{"formula": "SrCaW2O6", "sg": "P4/mmm", "xc": "DFT (PBE)", "calculated band-gap energy [eV]": 0.0}
{"formula": "Al2NAs", "sg": "Pmn2_1", "case": "+1% [100] uniaxial strain", "xc": "DFT (PBE)", "calculated band-gap energy [eV]": 0.0}
{"formula": "TiSi3O8", "sg": "C2", "case": "keeping the GeSi3O8 lattice", "xc": "DFT (PBEsol)", "remark": "doubtful", "calculated band-gap energy [eV]": 4.3}
{"formula": "lithium iron arsenide", "sg": "P4/nmm", "xc": "LAK", "calculated band-gap energy [eV]": 0.0}
{"formula": "IrPt", "sg": "C2/m", "xc": "DFT (r2SCAN)", "calculated band-gap energy [eV]": 0.0}
{"formula": "Na2CdSnSe4", "sg": "C2/m", "case": "-2.25% biaxial strain in the (010) plane", "xc": "GLLB-SC", "calculated band-gap energy [eV]": 1.1}
{"formula": "Hf2ZrSnO8", "sg": "P1", "case": "+1.6% [001] uniaxial strain", "xc": "vdW-DF-C09", "calculated band-gap energy [eV]": 3.3}
{"formula": "LaYAl2O6", "sg": "I-42m", "xc": "HSE06@PBE", "calculated band-gap energy [eV]": 5.4}
{"formula": "BiScS3", "case": "2D sheet", "xc": "PBE+D3(BJ)", "calculated band-gap energy [eV]": 2.1}
{"formula": "K2S2O4ClF", "sg": "Pm", "case": "ε = -3% along [100], all other strain components zero", "xc": "HSE06@PBE", "calculated band-gap energy [eV]": 2.6}
{"formula": "LaRh3", "sg": "R-3m", "case": "+1% [11-20] uniaxial strain", "measured": "unstrained LaRh3 (phase not stated): band gap = 0 eV (a metal, no gap)", "xc": "DFT (PBEsol)", "calculated band-gap energy [eV]": 0.0}
{"formula": "Ga2Sb4Te9", "case": "2D sheet", "xc": "HSEsol", "remark": "doubtful: the step to a band edge, which was taken from another method's bands, may not hold here", "calculated band-gap energy [eV]": 0.5}
{"formula": "K2Sn2Se5", "sg": "C2/c", "case": "under 1.5 GPa pressure", "xc": "HSE06@PBE", "calculated band-gap energy [eV]": 1.7}
{"formula": "Zr2TaNb2N5", "sg": "Imm2", "xc": "DFT (r2SCAN)", "calculated band-gap energy [eV]": 0.0}
{"formula": "Nb4Co7Cu", "sg": "P2/m", "xc": "DFT (r2SCAN)", "calculated band-gap energy [eV]": 0.0}
{"formula": "2H-SnS2", "sg": "P-3m1", "measured": "band gap = 2.2 eV (n-type)", "xc": "hybrid DFT (HSE06)", "calculated band-gap energy [eV]": 1.9}
{"formula": "NaScSTe", "sg": "R3m", "case": "ordered, space group R3m, 33% unlike pairs", "xc": "r2SCANh", "calculated band-gap energy [eV]": 1.4}
{"formula": "L12 AuCu3", "sg": "Pm-3m", "case": "+1.6% (001) biaxial strain, out-of-plane dimension fixed", "measured": "unstrained AuCu3 (Pm-3m): band gap = 0 eV (a metal, no gap)", "xc": "BLYP", "calculated band-gap energy [eV]": 0.0}
{"formula": "ordered Ba0.5Ca0.5TiO3", "sg": "Pmm2", "case": "keeping the BaPbTi2O6 lattice", "xc": "DFT (PBEsol)", "calculated band-gap energy [eV]": 1.9}
{"formula": "Li2TaVO6", "sg": "C2/m", "case": "keeping the Li2TaNbO6 lattice", "xc": "r2SCAN+rVV10", "calculated band-gap energy [eV]": 1.9}
{"formula": "ordered Mg0.25Cd0.5Zn0.25S", "sg": "Pm", "case": "+1.2% equibiaxial strain in (001)", "xc": "DFT (PBEsol)", "calculated band-gap energy [eV]": 1.6}
{"formula": "ordered ZnSe0.5Te0.5", "sg": "P3m1", "case": "-2% equibiaxial strain in (10-10)", "measured": "unstrained ZnSe0.5Te0.5 (alloy, F-43m): band gap = 2.12 eV", "xc": "DFT (LDA)", "calculated band-gap energy [eV]": 0.2}
{"formula": "Ga2InN3", "sg": "R3", "xc": "AM05", "calculated band-gap energy [eV]": 0.8}
{"formula": "YbSi", "sg": "Cmcm", "case": "+0.8% [100] uniaxial strain", "xc": "DFT (PBEsol)", "remark": "4f levels left out", "calculated band-gap energy [eV]": 0.0}
{"formula": "molybdenum disulphide", "case": "2D sheet", "xc": "DFT (PBEsol)", "calculated band-gap energy [eV]": 1.7}
{"formula": "ordered Cd0.5Zn0.5WO4", "sg": "P2", "case": "-3% [010] uniaxial strain", "xc": "HSE06@PBE", "calculated band-gap energy [eV]": 4.8}
{"formula": "hexagonal zinc selenide", "measured": "band gap = 2.8 eV (wurtzite, 300 K, direct)", "xc": "HSE06@PBE", "calculated band-gap energy [eV]": 2.4}
{"formula": "ordered W0.5Mo0.5O3", "sg": "Pmm2", "case": "ε = +1.5% along [001], all other strain components zero", "xc": "HSE06@PBE", "calculated band-gap energy [eV]": 1.8}
{"formula": "CuAuO2", "sg": "R-3m", "case": "under 6 GPa pressure", "xc": "DFT (r2SCAN)", "calculated band-gap energy [eV]": 0.0}
{"formula": "ZrWMo2N4", "sg": "P2/m", "xc": "rVV10", "calculated band-gap energy [eV]": 0.0}
{"formula": "pre-perovskite PbTiO3", "sg": "I4/m", "case": "+2% uniaxial strain along [110]", "xc": "DFT (PBEsol)", "calculated band-gap energy [eV]": 2.4}
{"formula": "TaNbRu2", "sg": "P4/mmm", "case": "-3% biaxial strain in the (100) plane", "xc": "DFT (PBE)", "calculated band-gap energy [eV]": 0.0}